Computed values

- MnCoSn (I4mm): r2SCAN (remark: without LO-TO splitting) top optical phonon 242 cm⁻¹
- Cs3RhH6 (Fm-3m): PET-MAD-S 1.6 (machine-learned potential) energy of formation -0.4 eV per atom
- WCr10 (C2/m): HSEsol density of states within about 0.4 eV of the Fermi level 0.444 states/eV per atom
- Rb2CaMgBi2 (P-4m2): r2SCAN (remark: doubtful) hole mass (harmonic mean over directions) 0.751 m_e
- 3R-copper(I) aluminate, uniaxially strained by +3% along [1-100]: DD-PBE0 (remark: doubtful: the result may owe much to the strain of another method's geometry) calculated smallest direct gap 4.079 eV
- O2BrF (Cc), P = 1 GPa: HSE06+BSE binding energy of the lowest direct exciton 2.652 eV
- Nb3Cr5 (Cmmm): PET-OMat-S (machine-learned potential) volume 14 Å³ per atom
- IFCl2 (P-1): LDA (remark: doubtful) hole mass (harmonic mean over directions) 6.136 m_e
- R-niobia: LAK hole mass (harmonic mean over directions) 1.944 m_e
- AgCuCoSn (Pmmm): rVV10 volume 16 Å³ per atom
- CrFe5Ga2 (I4/mmm): PET-OMat-S (machine-learned potential) shear modulus (Hill average) 74.78 GPa, Young's modulus (Hill average) 192.2 GPa, elastic constant C11 287.0 GPa, elastic constant C12 22.66 GPa, elastic constant C13 130.1 GPa, elastic constant C33 203.6 GPa
- cobalt digermanide (CoGe2) (P42/mnm): PBEsol+DMFT largest lasting moment of a d shell in the paramagnet 0.162 μB, largest instantaneous moment of a d shell 1.345 μB, mass enhancement of the quasiparticles 1.256
- rubidium orthosilicate (Rb4SiO4) (P-1), uniaxially strained by -2% along [100]: HSE06@PBE calculated smallest direct gap 4.436 eV
- Fe3TlCd2 (P4/mmm): PBEsol density of states within about 0.2 eV of the Fermi level 0.745 states/eV per atom, spin polarisation near the Fermi level -52.38 %, largest spin moment on one atom 2.652 μB, orbital moment of the most magnetic element 0.083 μB, shear modulus (Hill average) 37.67 GPa, Young's modulus (Hill average) 101.2 GPa
- Ru3OsTe4Se4 (C2/m), uniaxially strained by +0.75% along [100]: r2SCAN energy relative to the unstrained cell 0.490 meV/atom, uniaxial stress, positive in tension 1.046 GPa
- Ga6NP4As (P3m1): PET-MAD-S 1.6 (machine-learned potential) (remark: without LO-TO splitting) top optical phonon 603 cm⁻¹
- Y3RhAgPdGa3 (P-6), -1.5% uniaxial strain along [11-20]: PBEsol volume 19 Å³ per atom
- dimagnesium silicate (Mg2SiO4) (Cmc21): r2SCAN (remark: doubtful) hole mass (harmonic mean over directions) 1.330 m_e
- Ta2W5 (R-3m): r2SCAN+D3(BJ)-ATM+SOC volume 16 Å³ per atom
- InBPAs (Pmn21): PBEsol (remark: without LO-TO splitting) top optical phonon 683 cm⁻¹
- TiPdZn6 (C2/m): LDA density of states within about 0.2 eV of the Fermi level 0.569 states/eV per atom
- hafnium metal (Hf) (Im-3m): CHGNet 0.3.0 (machine-learned potential) (remark: doubtful: the cell is unstable against strain in DFT) longitudinal speed of sound in a polycrystal 3.169 km/s, transverse speed of sound in a polycrystal 1.197 km/s, elastic Debye temperature 144.3 K [experiment: Hf (P63/mmc): longitudinal speed of sound 3.86 km/s (ultrasonic); Hf (hcp, P63/mmc): transverse speed of sound 2000 m/s; Hf (phase not stated): Debye temperature 252 K (mostly from low-temperature calorimetry)]
- Zr3Ti3Sn2 (P-6m2): LDA density of states within about 0.2 eV of the Fermi level 1.040 states/eV per atom
- MgTi3Co4 (R-3m): SevenNet-0 (machine-learned potential) energy of formation -0.4 eV per atom
- BaGd2Se3 (C2/m), +1.6% biaxial strain in the (100) plane: MACE-MPA-0 (machine-learned potential) volume 29 Å³ per atom
- Cs2BaCd2Te4 (C2/m): PBEsol calculated band gap 1.4 eV
- Cd2Zn3S3Te2 (R3m): MACE-MPA-0 (machine-learned potential) energy of formation -0.6 eV per atom
- TaTiAl6 (Cmme), at 8 GPa: PBEsol calculated band gap 0.0 eV
- NaScSe2 (P3m1), in the CuScSe2 lattice: r2SCAN mean electron mass 1.20 electron masses
- Ga7AlP2Sb6 (R3m): PET-MAD-S 1.6 (machine-learned potential) volume 27 Å³ per atom
- perovskite RbUO3: r2SCAN (remark: doubtful) lowest optical phonon at the zone centre (negative if imaginary) 114.4 cm⁻¹
- D022 NbPd3, biaxially strained by +2.4% in the (001) plane, cell otherwise fixed: PBEsol reflectance at 589 nm 57.03 %, refractive index at 589 nm 5.416, extinction coefficient at 589 nm 3.043, refractive index at 193 nm 0.744, extinction coefficient at 193 nm 2.182